First-principles data

| crystal | space group | case | functional | calculated band gap E_g [eV] |
|---|---|---|---|---|
| In0.633Al0.367N | P63mc | random alloy | hybrid DFT (HSE06) | 1.94 |
| tetragonal ordered UOI0.5Br0.5 | P4mm | - | r2SCAN+rVV10 | 0.98 |